DFT results

- gas-phase ion-pair formation e⁻ + AsH(vinyl) → AsH⁻ + C2H3⁺ + e⁻: B2GP-PLYP-D3(BJ)//ωB97X-D3(BJ) (remark: not checked against measurements) thermochemical threshold energy at 0 K 10.59 eV
- gas-phase reaction InMe2(NHMe) → InHMe2 + HN=CH2: transition-state theory on ωB97M-V//PBE0-D3(BJ) (remark: not checked against measurements) log10 of the high-pressure rate constant in s⁻¹ (200 °C) -3.4, log10 of the high-pressure rate constant in s⁻¹ (300 °C) -0.5, log10 of the high-pressure rate constant in s⁻¹ (400 °C) 1.5